{"compound": "gaseous Ge(OH)(acac)", "system": "name: (acetylacetonato)(hydroxo)germanium", "method": "binary-encounter-Bethe (BEB) theory on G0W0 levels//ωB97X-D3(BJ)", "remark": "not checked against measurements", "kiz (Maxwellian, Te = 2 eV) [m³/s]": 5.8e-16, "kiz (Maxwellian, Te = 3 eV) [m³/s]": 4.3e-15, "kiz (Maxwellian, Te = 5 eV) [m³/s]": 2.7e-14, "kiz (Maxwellian, Te = 10 eV) [m³/s]": 1.4e-13}
{"compound": "clean β-Si3N4(0001) slab", "system": "W atom (in F3W; bonded to 3 F, and to 3 N of the surface) of the adsorbed product of the step WF5* → WF4* + F* (earlier: WF6 dissociates at its bond to F), coverage 0.67 per nm²", "method": "HSE06 ΔSCF on r²SCAN+rVV10 geometries", "remark": "not checked against measurements; the surface is metastable, as it has a lower form; the product may have lower forms; less sure, as electrons probably drifted into a level that the hole pulls down; less sure for a transition metal in a compound", "XPS chemical shift of W 4f7/2 vs. W bonded to 6 F in WF6(g) [eV]": -5.12}
{"compound": "MgZnO2 (Pmc21) with Ga on 6.25% of the Zn sites (1.3×10²¹ cm⁻³)", "system": "ordered alloy, periodic array of neutral dopants, at the undoped r2SCAN lattice, no spin-orbit coupling", "method": "LAK on r²SCAN geometries", "remark": "the same calculation in HSE06 missed its lab check", "Fermi energy measured from the top of the valence band [eV]": 3.863, "blue shift of the absorption edge [eV]": 1.021, "electron optical effective mass [m₀]": 0.504, "plasma energy Ep without background dielectric screening [eV]": 1.90}
{"compound": "rutile F2Mg", "space_group": "P42/mnm, tetragonal", "system": "tungsten interstitial", "method": "r2SCAN", "remark": "the spin is unsure; a lower state may be missing", "no. of unpaired e⁻ (charge -2)": 4, "on-site magnetic moment of W in the +5 charge state, integrated over the PAW sphere [Bohr magnetons]": 0.87, "on-site magnetic moment of W in the +4 charge state, integrated over the PAW sphere [Bohr magnetons]": 1.76, "on-site magnetic moment of W in the +3 charge state, integrated over the PAW sphere [Bohr magnetons]": 2.65, "on-site magnetic moment of W in the +2 charge state, integrated over the PAW sphere [Bohr magnetons]": 1.76, "on-site magnetic moment of W in the +1 charge state, integrated over the PAW sphere [Bohr magnetons]": 0.88}
{"compound": "amorphous oxide with a metal composition of In:Ga:Zn = 2:3:1", "system": "Ga atom (bonded to 5 O; 3.95 Å from the defect) (the lower in coupling of 2 such) at an O vacancy holding one H (charge +1; as H on metal; the missing O was bonded to 1 In, 1 Ga and 1 Zn; nearest metals In at 1.7 Å, Zn at 2.1 Å, Ga at 2.4 Å, In at 3.2 Å and In at 3.4 Å)", "method": "LAK on r²SCAN geometries", "remark": "such values missed their lab check; a learned potential made the glass; includes a lasting rearrangement of the glass", "⁷¹Ga NMR quadrupolar coupling parameter C_Q [MHz]": -20.5}
{"compound": "Mo(CO)6 on 1 ML H-capped 4H-SiC(0001) (one H atop each top Si)", "system": "coverage 1.02 per nm², intact", "method": "r²SCAN+rVV10", "smallest interatomic distance between non-bonded adsorbate O and surface H atoms [angstrom]": 2.79}
{"compound": "monoclinic HfO2", "space_group": "P21/c, monoclinic", "system": "zirconium on the hafnium site adjacent to sulfur on the oxygen site, charge +1, spin 1/2, on the O site with 3 Hf at a mean 2.08 Å, about C1 symmetry", "method": "PBEsol on HSE06 geometries", "remark": "this charge is never the stable one", "spin population summed over all Hf atoms [electrons]": 0.02, "spin population summed over all O atoms [electrons]": 0.47, "spin population summed over all S atoms [electrons]": 0.49, "spin population summed over all Zr atoms [electrons]": 0.03}
{"compound": "gas-phase ion-pair formation e⁻ + La(NHMe)3 → La(NHMe)2⁺ (rearranged) + NHMe⁻ + e⁻", "method": "PBE0-D3(BJ)//ωB97X-D3(BJ)", "remark": "not checked against measurements", "0 K thermochemical limit for the reaction [eV]": 7.90}
{"compound": "NH3 adsorbed on Al-terminated Ni2Al3(10-11)", "method": "optB88-vdW//rev-vdW-DF2", "remark": "the same calculation in rev-vdW-DF2 missed its lab check", "adsorption energy (negative values indicate binding) [eV]": -1.12}
{"compound": "Rh(211) surface step HCOOH(a) → CHOH(a) + O(a) (1.7 MeCp/nm² preadsorbed)", "system": "1.78 nm² cell", "method": "r²SCAN+rVV10//rev-vdW-DF2", "remark": "the same calculation in rev-vdW-DF2 missed its lab check on clean surfaces' barriers; the layer has a lower arrangement that the search missed; the slab's lower magnetic state isn't used", "transition-state energy relative to the adsorbed reactant [eV]": 0.87, "Ea of the reverse step, with the products adsorbed apart as the reference [eV]": 1.15}
{"compound": "rutile GeO2", "space_group": "P42/mnm", "system": "Co on Ge's site, charge 0, spin 1/2, about D2h symmetry, nucleus: Co with 6 O at 1.87 Å, part of the defect and with the most spin", "method": "PBEsol on HSE06 geometries", "integrated spin magnetization in the atom's Voronoi volume [electrons]": 0.685}
{"compound": "cubic O3Sc2", "space_group": "Ia-3, cubic", "system": "hydrogen interstitial adjacent to magnesium on the scandium site, charge 0, C1 symmetry, local vibrational mode: the highest of 3, mainly a stretch of O-H", "method": "HSE06 at r²SCAN's lattice", "remark": "rough, as the stretch pulls hard on its neighbours", "harmonic vibrational frequency [cm⁻¹]": 2925}
{"compound": "C2H2 adsorbed on the ZrAl3(110) surface, D0₂₃ structure, Al-terminated", "method": "RPBE//rev-vdW-DF2", "remark": "the same calculation in rev-vdW-DF2 missed its lab check", "adsorption energy (negative values indicate binding) [eV]": -1.86, "formation energy (reference species: CH4(g), H2(g)) [eV]": 2.68}
{"compound": "ordered Hf0.5Zr0.5O2", "space_group": "Pc, monoclinic", "system": "silver on the hafnium site, net spin 2 μB at charge +1 and 1 μB at charge 0, in a metastable form at charge 0", "method": "HSE06", "remark": "the same atoms are lower as another defect; the host also self-traps holes; from an extrapolated curve; such barriers missed their lab check, and real ones can be far lower", "classical hole capture barrier at charge 0 from the configuration coordinate diagram [eV]": 0.05, "Marcus-theory energy barrier to hole capture, initial charge 0 [eV]": 0.06}
{"compound": "oxidation of the Si-Si bond in the silicon cluster model Si(OH)3-SiH2F by H2O2 in aqueous solution", "system": "3 further explicit waters, etchant at 1 mol/L, multistep oxidation", "method": "PBE0-D3(BJ)/SMD//B3LYP-D4", "remark": "this method missed its lab check; in ωB97M-V/SMD it lies below a neighboring minimum, so is no barrier from that side", "relative Gibbs energy of TS1 (Si-O bond forming and H transfer, 25 °C, separated reactants taken as zero) [kJ mol⁻¹]": 26.7}
{"compound": "monoclinic ZrO2", "space_group": "P21/c", "system": "Cl on O's site next to interstitial H, charge +1, spin 1/2, on the O site with 3 Zr at a mean 2.09 Å, about C1 symmetry, nucleus: O with 1 H at 0.97 Å and 3 Zr at 2.21 to 2.27 Å, 2.27 Å from the atom with the most spin", "method": "DD-PBE0 on HSE06 geometries", "remark": "this charge is never the stable one", "¹⁷O hyperfine coupling (Axx + Ayy + Azz)/3 [MHz]": 1.70, "axial component of the ¹⁷O hyperfine tensor, (A∥ − A_iso)/2 [MHz]": -2.03, "electric quadrupole interaction constant eQV_zz/h of O-17 [MHz]": -5.59, "integrated spin magnetization in the atom's Voronoi volume [electrons]": 0.022}
{"compound": "gaseous Sn(OAc)2", "system": "name: bis(acetato)tin", "method": "binary-encounter-Bethe (BEB) theory on G0W0 levels//ωB97X-D3(BJ)", "remark": "not checked against measurements", "kiz (Maxwellian, Te = 2 eV) [m³/s]": 3.7e-16, "kiz (Maxwellian, Te = 3 eV) [m³/s]": 3.2e-15, "kiz (Maxwellian, Te = 5 eV) [m³/s]": 2.2e-14, "kiz (Maxwellian, Te = 10 eV) [m³/s]": 1.2e-13}
{"compound": "H-saturated Si(100)-(2×1) dimer surface, one H per dimer atom", "system": "reaction Si-H* + SbCl3 → Si-SbCl2* + HCl (ligand exchange on a hydrogen-ended surface), 1.18 nm² cell", "method": "HSE06-D3(BJ)//r²SCAN+rVV10", "remark": "not checked against measurements; a lower path may exist", "Ea from the adsorbed state [eV]": 1.93, "apparent activation energy (TS relative to the separated reactants) [eV]": 1.27, "backward barrier from the adsorbed products [eV]": 1.62, "overall energy barrier including desorption (largest rise from any state to a later one) [eV]": 1.93}
{"compound": "Ir(111), with a quarter layer of O in fcc hollows (2×2)", "system": "band of the bend of CH bonded to two C and Ru (the 5th highest in wavenumber of 6 such; 7 modes per cell) at the reacting site after the step Ru(EtCp)2 → C14H17Ru* + H* (Ru(EtCp)2 dissociates at a C-H bond of an ethyl's CH3), 1.0 nm² cell", "method": "rev-vdW-DF2", "remark": "not checked against measurements; the product may have lower forms", "per-cell infrared absorption intensity for light polarized normal to the surface [km/mol]": 3.7}
{"compound": "one adsorbed Al atom at a B-type step (triangular microfacet) of Al(111) with an alternating Al–Mn step edge", "method": "PBEsol", "remark": "the added element's arrangement is assumed", "closest Mn contact distance at the base of the step [angstrom]": 2.48, "AIM atomic charge at the step's foot [e]": 0.20, "absolute Hirshfeld spin magnetic moment at the base of the step [Bohr magnetons]": 0.03}
{"compound": "β-ZrF4(100) with one added ZrF4 unit", "system": "reaction Zr* + 4 F* + H2O(g) → ZrF3(OH)(g) + HF(g) at the added Zr atom (originally bonded to 6 F), 1.54 nm² cell", "method": "ωB97M-V//r²SCAN+rVV10", "remark": "r2SCAN+rVV10 missed its lab check on which materials etch", "overall reaction energy per removed atom [eV]": 2.52}
{"compound": "amorphous oxide with a metal composition of In:Ga:Zn = 1:3:6", "system": "Zn atom (bonded to 4 O; 4.00 Å from the defect) at an O vacancy (charge 0; the missing O was bonded to 1 In, 1 Ga and 2 Zn; nearest metals In at 1.6 Å, Ga at 1.9 Å, Zn at 2.1 Å, Zn at 2.1 Å and Zn at 3.5 Å)", "method": "HSE06 on r²SCAN geometries", "remark": "such values missed their lab check; a learned potential made the glass", "⁶⁷Zn quadrupolar coupling constant C_Q [MHz]": 27.0}
{"compound": "Zn-doped rutile TiO2 (1 Zn on Ti sites and 1 on interstitial sites per 8 f.u.)", "system": "lowest arrangement found, stress-free, space group P1, the ideal rutile cell's axes a ≤ b", "method": "PBEsol", "remark": "not checked against measurements; functionals give different forms of the rutile cell", "lattice parameter along the a axis [angstrom]": 4.902, "lattice parameter b [angstrom]": 5.014, "length of lattice vector c [angstrom]": 2.888, "V/f.u. [Å^3]": 35.21, "maximum absolute deviation of the lattice angles α, β, γ from 90° [degrees]": 7.2}
{"compound": "α-GaN", "system": "indium on the gallium site adjacent to iron on the gallium site, charge +1, spin 2, about Cs symmetry, nucleus: Ga with 4 N at 1.94 to 1.98 Å, 3.17 Å from the atom with the most spin, mean of 2 alike", "method": "DD-PBE0 on HSE06 geometries", "⁶⁹Ga quadrupole coupling constant [MHz]": 11.4, "integrated spin magnetization in the atom's Voronoi volume [electrons]": 0.010}